First-principles data

[hybrid DFT (HSE06)] sapphire (Al2O3), Ir dopant on an Al site (Ir_Al), charge +3, spin 3/2, about C3 symmetry, nucleus: O with 4 Al at 1.84 to 2.03 Å, 3.49 Å from the atom with the most spin, mean of 3 alike: PAW-sphere p spin population of the atom = 0.019 electrons
[hybrid DFT (HSE06)] m-HfO2, Y–Lu defect pair (Y_Hf–Lu_Hf), charge -1, spin 1/2, about C1 symmetry, nucleus: O with 3 Hf at 2.05 to 2.16 Å, 2.65 Å from the atom with the most spin (remark: this charge is never the stable one): PAW-sphere p spin population of the atom = 0.075 electrons
[hybrid DFT (HSE06)] wurtzite AlN, Y–Mg defect pair (Y_Al–Mg_Al), charge 0, spin 1/2, about Cs symmetry, nucleus: N with 4 Al at 1.85 to 1.91 Å, 2.8 Å from the atom with the most spin, mean of 2 alike: PAW-sphere p spin population of the atom = 0.034 electrons
[hybrid DFT (HSE06)] h-BN (P63/mmc), B on N's site, at the measured lattice, charge +1, spin 1/2, about C1 symmetry, nucleus: N with 3 B at 1.44 to 1.47 Å, 2.81 Å from the atom with the most spin (remark: the state is in doubt): PAW-sphere p spin population of the atom = 0.026 electrons
[hybrid DFT (HSE06)] hexagonal GeO2, Y dopant on a Ge site (Y_Ge), charge +1, spin 1, about C1 symmetry, nucleus: O with 1 Ge at 1.70 Å and 1 Y at 2.01 Å, 3.03 Å from the atom with the most spin (remark: a lower, rearranged state exists; the ground state is unsure): PAW-sphere p spin population of the atom = 0.019 electrons
[hybrid DFT (HSE06)] β-Ga2O3 (C2/m), Ca on Ga's site next to a vacancy of O, charge 0, spin 1/2, on the O site with 3 Ga at a mean 1.91 Å and the Ga site with 6 O at a mean 2.00 Å, about C1 symmetry, nucleus: O with 3 Ga at 1.83 to 1.95 Å, 1.83 Å from the atom with the most spin (remark: this charge is never the stable one): PAW-sphere p spin population of the atom = 0.051 electrons
[hybrid DFT (HSE06)] HfZrO4 (Pc), Al on Zr's site next to Sc on Hf's site, polar orthorhombic phase, Hf and Zr in alternate (001) planes, charge -1, spin 1/2, about C1 symmetry, nucleus: O with 1 Al at 1.98 Å, 1 Zr at 2.04 Å and 1 Hf at 2.13 Å, 2.5 Å from the atom with the most spin (remark: this charge is never the stable one): PAW-sphere p spin population of the atom = 0.061 electrons
[hybrid DFT (HSE06)] monoclinic ZrO2 (P21/c), Ta–Cl defect pair (Ta_Zr–Cl_O), charge 0, spin 1, on the O site with 3 Zr at a mean 2.09 Å, about C1 symmetry, nucleus: O with 2 Zr at 2.05 to 2.08 Å and 1 Ta at 2.14 Å, 2.14 Å from the atom with the most spin: PAW-sphere p spin population of the atom = 0.005 electrons